DFT results

Formula & Symmetry & System & Theory & Result \\
\hline
NiSeS & P2_13, no. 198 & (0 0 1) surface plane, 8.5 Å film & LDA & electron work function 4.91 eV \\
Ba2N & R-3m, no. 166 & (11-20) surface plane, 3.9 Å film & LDA & near-Fermi-level density of states (DOS, window half-width ≈ 0.2 eV) 0.462 states/eV per atom \\
Sr8RhAu2 & C2/m, no. 12 & (1 1 0) surface plane, 7.6 Å film & r²SCAN & near-Fermi-level density of states (DOS, window half-width ≈ 0.2 eV) 0.593 states/eV per atom \\
Sc5Bi4Se & - & slab cut parallel to the (001) plane, about 15 Å thick (on the ordered crystal's own axes), with In for the outermost Bi & HSE06 & computed energy gap 0.00 eV \\